DFT results

Y4RuIr3 [P4/mmm] was studied in DFT-r2SCAN, where its elastic shear modulus equals 48.2 GPa, its Young modulus equals 129 GPa, its negative ratio of transverse to axial strain equals 0.34, its crystallographic density D_x equals 10.8 g/cc, its bulk modulus equals 135 GPa and its Ranganathan–Ostoja-Starzewski anisotropy index equals 0.35. Within r2SCAN+rVV10, Cs3HoSm2Te6 [C2/m] is found to have an electron effective mass m* of 0.46 m0.